Hf2TeSH2Br2 (Pm, monoclinic) | DFT (LDA) (remark: doubtful: it includes the strain energy of another functional's geometry) | energy of mixing from HfSHBr and HfTeHBr in the R3m structure 3.640 meV/atom